Calculated properties

Calculations on zinc substituting for indium (Zn_In) in InCuAgMg (F-43m) (on 1 of 8 sublattice sites) with LDA (remark: doubtful: it includes the strain energy of another functional's geometry) yield a substitution energy of -0.17 eV.